First-principles data

crystal, space group, theory, remark, mixing energy relative to CaZnSi and CaCdSi in the P63/mmc structure [meV atom⁻¹]
orthorhombic Ca4ZnCd3Si4 (calcium zinc cadmium silicide), Imm2, PET-MAD-S 1.6 (machine-learned potential), doubtful: the cell and its end members may not have kept one structure, 8.375